First-principles data

In3Al4P4Bi3 (space group R3m)
functional: r2SCAN
mean atomic volume: 27.7 Å^3/atom

HfMoS2Te2 (space group P-6m2)
functional: r2SCAN+rVV10
mean atomic volume: 23.8 Å^3/atom